First-principles data

[PBEsol ΔSCF on r2SCAN+rVV10 geometries] pristine Co(0001), surface Co atom (bonded to 9 Co, and to C and O of the adsorbate; level with the adsorbate-free surface's top heavy atom; one of 3 alike) beside intact adsorbed tricarbonyl(1,3-cyclohexadiene)ruthenium, adsorption density 1.19 nm⁻² (remark: its lab check passed, but had no case like this; its calibration, in a metal, may not carry over; about the mean of a spin-split line): binding energy of the Co 2p3/2 photoemission line (zero at the Fermi level, calibrated using one measured line) = 778.24 eV